Calculated properties

Crystal  Theory  Remark  Energy of substitutional Pt relative to the lowest-energy Pt configuration there [eV]  Energy difference between the substitutional Pt–vacancy pair on Rh sites and the most stable state of Pt there [eV]  Relative energy of the Pt interstitial or interstitialcy, referenced to the most stable Pt state there [eV]
Pt migration along the Σ5 (310)[001] symmetric tilt grain boundary in fcc Rh  r2SCAN  this method missed its lab check  0.00  1.21  1.09